First-principles data

crystal  symmetry  case  theory  largest lasting magnetic moment of any d shell in the paramagnetic regime [Bohr magnetons]  largest instantaneous d-shell magnetic moment [Bohr magnetons]
manganese ditelluride  P-3m1, no. 164  Ga replacing Mn, on 1 of 9 sublattice sites  PBEsol+DMFT  3.275  3.478